Formula  Space group  Method  Formation energy from the elements [eV/atom]
AlNiBN  #129  MACE-MPA-0 (machine-learned potential)  -0.4